r2SCAN+rVV10 run on uncovered (0001) face of ruthenium, band of the rock of CH3 bonded to three Ru (the lower in wavenumber of 2 such; one mode per cell) at the reacting site after the step GaMe3 → GaMe2* + Me*, 1.0 nm² supercell (remark: not checked against measurements; the product may have lower forms) finished: infrared band strength per cell for out-of-plane polarisation = 0.0 km/mol
r2SCAN+rVV10 run on self-supporting (100)-cut sheet of orthorhombic HfO₂ (polar space group Pmn2_1, No. 31) made up of 8 layers of cations, hkl in the 3.4 × 5.1 × 3.8 Å cell setting, 3 H₂O/39 Å² adsorbed on each face (remark: not checked against measurements; sensitive to the arrangement of H; the k-mesh can miss a band edge) finished: IP (average of both sides) = 6.08 eV, electron affinity referenced to the mean vacuum level of the two surfaces = 1.57 eV, calculated band gap (counting any surface states) = 4.51 eV
HSE06 on r2SCAN geometries run on In-Ga-O in the amorphous phase (In:Ga at. ratio 2:1), O atom (bonded to 1 In and 2 Ga; to 2 In and 2 Ga without the defect; 2.68 Å from the defect) at an O vacancy holding one H (charge +1; as H on metal; the missing O was bonded to 2 In and 2 Ga; nearest metals Ga at 1.8 Å, In at 2.2 Å, Ga at 2.3 Å, In at 2.4 Å and Ga at 3.4 Å) (remark: such values missed their lab check; a learned potential made the glass; the structure isn't a minimum in HSE06) finished: ¹⁷O NMR quadrupolar coupling parameter C_Q = 4.90 MHz
DFT (PBEsol) run on W diffusion along the Σ9 (221)[11̄0] symmetric tilt grain boundary in bcc Mo (remark: the same calculation in r2SCAN missed its lab check) finished: ΔE for moving the solute from its most stable bulk Mo site to the segregation site (negative = downhill) = 0.00 eV